crystal, space group, system, theory, remark, result
surface reaction CH2CCHC_ads → CHCCHC_ads + H_ads on single-crystal Rh(111), -, -, RPBE//rev-vdW-DF2, not checked against measurements, ΔE_rxn (species adsorbed separately) 0.11 eV
vdW bilayer of GaSe with zero twist angle and AbbA BccB stacking, -, "stacking listed bottom to top, anions in uppercase, symmetric dual-gate doping, electronic temperature 300 K, fixed atomic positions", rev-vdW-DF2 with spin-orbit coupling, not checked against measurements, share of the doped holes in layer 1 from the bottom at p2D = 3×10¹³ cm⁻² 0.49; share of the doped holes in layer 2 from the bottom at p2D = 3×10¹³ cm⁻² 0.51; share of the doped holes in layer 1 from the bottom at p2D = 1×10¹³ cm⁻² 0.49; share of the doped holes in layer 2 from the bottom at p2D = 1×10¹³ cm⁻² 0.51; share of the doped holes in layer 1 from the bottom at p2D = 0.3×10¹³ cm⁻² 0.49; share of the doped holes in layer 2 from the bottom at p2D = 0.3×10¹³ cm⁻² 0.51
Os2Al3, #139, "orientation-averaged, single crystal, diffuse surface scattering (p = 0)", r2SCAN + SOC + a Boltzmann size-effect model, not checked against measurements; its bulk resistivity comes from a calculation that missed its lab check, electrical resistivity as a 5 nm thin film at 295 K 57.3 uOhm cm; electrical resistivity as a 10 nm thin film at 295 K 44.4 uOhm cm; electrical resistivity as a 20 nm thin film at 295 K 37.7 uOhm cm; electrical resistivity as a 50 nm thin film at 295 K 33.9 uOhm cm
a single Ru adatom on Au(111), -, -, r2SCAN+rVV10, -, "d_min(adatom–Au) at the saddle point of the lowest-energy hopping path 2.57 Å; vertical distance above the clean surface's outermost atom at the saddle of the minimum-barrier hop 1.84 Å; Bader partial charge at the lowest-barrier hop's transition state 0.45 e; adatom local spin magnetic moment, magnitude, by Hirshfeld analysis at the saddle of the minimum-barrier hop 2.81 Bohr magnetons"
"Hf0.5Zr0.5O2 in the polar orthorhombic phase (space group Pca2_1, No. 29) with uncompensated V_O on 1.56% of O sites", -, "(111) film, biaxial strain ε = +2%, one quasi-random cation arrangement in a Hf16Zr16O63 cell", HSE06 on r2SCAN+rVV10 geometries, not checked against measurements, computed band gap (counting any defect levels) 2.44 eV
H2O adsorbed on low-cristobalite SiO2(101) with a surface Si–CH3 density of 4.9 nm⁻², -, "not dissociated, surface concentration 0.61E14 cm-2", CCSD(T)-corrected RPA+rSE//r2SCAN+rVV10, not checked against measurements, "adsorption energy, negative when adsorption is favourable -0.32 eV"
reduced-density amorphous InGaZnO4 (ρ = 5.24 g cm⁻³), -, "O atom (bonded to 1 In and 2 Ga at 1.79 to 2.21 Å), undefected host, quenched structure no. 2", HSE06 on r2SCAN geometries, "such values missed their lab check; a learned potential made the glass; the sign means little, as η is near 1", ¹⁷O quadrupole coupling constant (C_Q) 4.53 MHz
Pca2₁ ZrO2 with Y on 3.12% and Ta on 3.12% of the cation sites, -, "fully relaxed, single Zr30YTaO64 SQS", PBEsol, not checked against measurements, a lattice parameter 5.260 Å; cell parameter b 5.055 Å; unit-cell dimension along the c axis 5.075 Å